CaNi3B2 in P6422 by r²SCAN → atomic volume 11 Å³/atom
RaAl(BO3)F2 in P6_3/m, No. 176 by r²SCAN → atomic volume 13 Å³/atom